Calculated properties

V3Ti2C4 (C2/m, no. 12); r2SCAN; volume-normalised absorption cross-section of a small spherical particle in water over 400–700 nm: 13 μm²/μm³; volume-normalised absorption cross-section of a small spherical particle in water over 700–1350 nm: 5.2 μm²/μm³
AlCaSr2Ge2 (Ibam, no. 72); r2SCAN; net magnetization: 0.053 T; spin polarization ratio at the Fermi level: 28 %
ZnRuCoV (F-43m, no. 216); r2SCAN; volume-normalised absorption cross-section of a small spherical particle in water over 400–700 nm: 6.7 μm²/μm³; volume-normalised absorption cross-section of a small spherical particle in water over 700–1350 nm: 2.1 μm²/μm³
CoTi2P (P21/m, no. 11); r2SCAN; volume-normalised absorption cross-section of a small spherical particle in water over 400–700 nm: 12 μm²/μm³; volume-normalised absorption cross-section of a small spherical particle in water over 700–1350 nm: 5.0 μm²/μm³
ZnEu2BaO5 (Pnma, no. 62); r2SCAN; closest Zn–O contact distance: 1.98 Å; closest Eu–O contact distance: 2.33 Å; closest Ba–O contact distance: 2.67 Å
Ca3Au4Sn2 (C2/m); r2SCAN; Re(ε) at 633 nm: -2.8; Im(ε) at 633 nm: 16
Ru5Ta2As (Pbam, no. 55); r2SCAN; E_f: -0.41 eV/atom
FeCu3S4 (I-42m, no. 121); r2SCAN; average atomic basin volume of copper from Bader analysis: 12.8 Å3; average atomic basin volume of iron from Bader analysis: 11.7 Å3; average atomic basin volume of sulfur from Bader analysis: 22.7 Å3
AlLiB2O5 (C2/c, no. 15); r2SCAN; hole effective mass perpendicular to the ab plane: 4.1 m_0; hole mass along the b-axis: 7.2 m_0; hole effective mass along a: 12 m_0
C9H6O3W (P21/m, no. 11); HSE06; calculated min. direct gap: 3.63 eV; calculated band gap with SOC: 3.49 eV; calculated lowest direct energy gap with spin–orbit effects: 3.51 eV
RhBe2RbF8 (R-3m, no. 166); r2SCAN; ΔE(VB1–VB2): 0.01 eV
GaV6Si (Pm-3, no. 200); r2SCAN; intraband plasma frequency: 3.42 eV; Fermi-surface rms average of vF: 2.51 ×10⁵ m/s; ρ0λ product: 11.4 ×10⁻¹⁶ Ω m²; current spin polarization: -19 %
Mn3Na2O7 (P-1, no. 2); r²SCAN+U; average net Bader charge per Na atom: 0.89 e; average net Bader charge per Mn atom: 1.99 e; average net Bader charge per O atom: -1.11 e
MgScLa4 (P4/mmm, no. 123); r2SCAN; closest La–Mg contact distance: 3.47 Å; closest La–Sc contact distance: 3.55 Å
NiFr2O2 (I4/mmm, no. 139); HSE06; largest absolute integrated magnetization in any Ni atomic sphere: 1.41 Bohr magnetons; largest absolute integrated magnetization in any O atomic sphere: 0.27 Bohr magnetons
CdRbSb (P63/mmc, no. 194); r²SCAN+rVV10; closest Cd–Sb contact distance: 2.79 Å; closest Rb–Cd contact distance: 3.88 Å